First-principles data

* SiP [R3m]: diffusion Monte Carlo on cohesion (with LDA's fixed nodes, against r2SCAN) cohesive energy correction ΔE_coh from diffusion quantum Monte Carlo -0.02 eV per atom
* monoclinic Ga2Se3: r2SCAN E_f -0.70 eV per atom [experimental value: Ga2Se3 (cubic, F-43m): formation enthalpy = -408.8 kJ/mol (298 K)]
* Zn2GeS4 [I-42m]: HSE06 calculated band gap 3.60 eV
* BaPd3P2 [C2/m]: HSE06 with spin-orbit coupling decrease in the HSE06 bandgap on including SOC 0.00 eV